Calculated properties

Formula, System, Theory, Remark, Result
the reaction CH2CH(O)CHCH* → CH2CHO* + C2H2* on Mo(110), -, RPBE//rev-vdW-DF2, "the barrier may be too low, as DFT didn't follow the whole path", activation barrier from the adsorbed reactant 0.32 eV
elementary step CH2CH* → CH2C* + H* at the Ni/Si-terminated (111) surface of NiSi, -, r2SCAN+rVV10//rev-vdW-DF2, the same calculation in rev-vdW-DF2 missed its lab check, activation barrier from the adsorbed reactant 2.12 eV
the reaction cyclo[CH(CH2CH3)CH2CH2CH2CH2CH2]* → cyclo[C(CH2CH3)CH2CH2CH2CH2CH2]* + H* on Ru(0001), -, rev-vdW-DF2, this method missed its lab check, activation barrier from the adsorbed reactant 0.93 eV; energy of the transition state relative to the gas-phase reactant 0.01 eV
the reaction C2H6* → C2H5* + H* on Ir(111), -, r2SCAN+rVV10//rev-vdW-DF2, the same calculation in rev-vdW-DF2 missed its lab check, activation barrier from the adsorbed reactant 0.45 eV; energy of the transition state relative to the gas-phase reactant 0.09 eV
AlClF2_ads → AlClF_ads + F_ads on aluminum-terminated Al3Ta(110), -, r2SCAN+rVV10//rev-vdW-DF2, the same calculation in rev-vdW-DF2 missed its lab check; the top lies below the separated reactants or products, activation barrier from the adsorbed reactant 0.86 eV; energy of the transition state relative to the gas-phase reactant -1.84 eV
splitting of chemisorbed SiCl3N(CH3)2 into adsorbed SiCl2N(CH3)2 and a chlorine adatom on Si-terminated C54-type TiSi2(111), -, rev-vdW-DF2, this method missed its lab check, activation barrier from the adsorbed reactant 0.80 eV; energy of the transition state relative to the gas-phase reactant 0.14 eV
reaction Co(CO)3(NO)* → Co(CO)3* + NO* on Co/Si-terminated CoSi(100) precovered with 6.8 Cl per nm², simulation cell of 1.17 nm² in the surface plane, optB88-vdW//rev-vdW-DF2, "the same calculation in rev-vdW-DF2 missed its lab check on clean surfaces' barriers; the surface itself rearranges; a bond is so stretched that an adsorbate may be little more than its pieces; the layer rearranges into a higher form than its reference, and a lower one may exist", activation barrier from the adsorbed reactant 1.25 eV
the reaction AlHI* → AlI* + H* on Al-terminated θ-CuAl2(001), -, r2SCAN+rVV10//rev-vdW-DF2, the same calculation in rev-vdW-DF2 missed its lab check, activation barrier from the adsorbed reactant 0.62 eV
surface reaction CH3CH2OH_ads → CH3CH2O_ads + H_ads on Rh(111) with 9.9 × 10¹⁴ cm⁻² of preadsorbed CO, simulation cell of 1.01 nm² in the surface plane, optB88-vdW//rev-vdW-DF2, the same calculation in rev-vdW-DF2 missed its lab check on clean surfaces' barriers, "activation barrier from the adsorbed reactant 1.32 eV; reverse activation barrier from the separately adsorbed products 0.87 eV; energy of the transition state relative to the gas-phase reactant 0.48 eV; energy of the transition state less that on the clean surface, both relative to the gas 0.44 eV"
SiHI_ads → SiH_ads + I_ads on silicon-terminated NbSi2(10-12), -, optB88-vdW//rev-vdW-DF2, the same calculation in rev-vdW-DF2 missed its lab check; the saddle is mainly another motion than the bond's breaking, activation barrier from the adsorbed reactant 0.43 eV
PtO(acac)* → Pt(acac)* + O* on the Pt(111) surface, acac: acetylacetonate, rev-vdW-DF2, this method missed its lab check, activation barrier from the adsorbed reactant 0.65 eV
elementary step CH3NH* → CH2NH* + H* at the Al/Ir-terminated (110) surface of IrAl, -, RPBE//rev-vdW-DF2, -, activation barrier from the adsorbed reactant 0.79 eV
decomposition of adsorbed CH3C(CH3)N to adsorbed CH3CN and adsorbed CH3 on N/Ti-terminated TiN(100), -, RPBE//rev-vdW-DF2, -, activation barrier from the adsorbed reactant 1.68 eV
CCC* dissociation into C2* and C* on the Al-terminated γ-TiAl(110) surface, -, r2SCAN+rVV10//rev-vdW-DF2, the same calculation in rev-vdW-DF2 missed its lab check; the surface itself rearranges; a much lower path may exist; the slab's lower magnetic state isn't used, activation barrier from the adsorbed reactant 1.75 eV
scission of chemisorbed CH3C into adsorbed CH2C and adsorbed H on CsCl-type RuSi(110) with Ru/Si termination, -, RPBE//rev-vdW-DF2, -, activation barrier from the adsorbed reactant 0.60 eV
decomposition of adsorbed Al(C2H5)F to adsorbed AlF and adsorbed C2H5 on Al/Ni-terminated NiAl(110), -, rev-vdW-DF2, this method missed its lab check; the saddle has no imaginary mode on a rigid slab, activation barrier from the adsorbed reactant 0.85 eV
reaction Rh(CO)* → Rh* + CO* on Si-terminated MnP-type RhSi(011) (axes b < a < c), -, r2SCAN+rVV10//rev-vdW-DF2, the same calculation in rev-vdW-DF2 missed its lab check, activation barrier from the adsorbed reactant 1.32 eV
*CHNH → *CNH + *H over Cu(111), -, r2SCAN+rVV10//rev-vdW-DF2, the same calculation in rev-vdW-DF2 missed its lab check, activation barrier from the adsorbed reactant 1.00 eV
the reaction CH3NCH2* → CH2NCH2* + H* on Si-terminated NiSi2(111), -, r2SCAN+rVV10//rev-vdW-DF2, the same calculation in rev-vdW-DF2 missed its lab check, activation barrier from the adsorbed reactant 0.78 eV; energy of the transition state relative to the gas-phase reactant -0.71 eV
the reaction CCCHCH(O)O* → CHCC* + HCOO* on W(110), -, rev-vdW-DF2, this method missed its lab check, activation barrier from the adsorbed reactant 1.27 eV
formation of Mo(NH)* and HI* from Mo(HI)(NH)* on the Mo/N-terminated (001) facet of β-phase Mo2N, -, RPBE//rev-vdW-DF2, -, activation barrier from the adsorbed reactant 0.32 eV
AlH2(N(CH3)2)* → AlH2* + N(CH3)2* on the Al-terminated Al3Ti(110) surface, -, RPBE//rev-vdW-DF2, -, activation barrier from the adsorbed reactant 0.84 eV; energy of the transition state relative to the gas-phase reactant -0.57 eV
H loss from Ta(NH3)F5* to give Ta(NH2)F5* and H* on the N-terminated (10-11) facet of epsilon-TaN, -, rev-vdW-DF2, "this method missed its lab check; the barrier may be far too high, as the path may not begin at the reactant's lowest pose", activation barrier from the adsorbed reactant 1.69 eV
"CHCHCHCHCCCHCH(ads) → CHCHCCCHCH(ads) + C2H2(ads) on IrSi(011) with Si termination, axes b < a < c", -, RPBE//rev-vdW-DF2, -, activation barrier from the adsorbed reactant 1.37 eV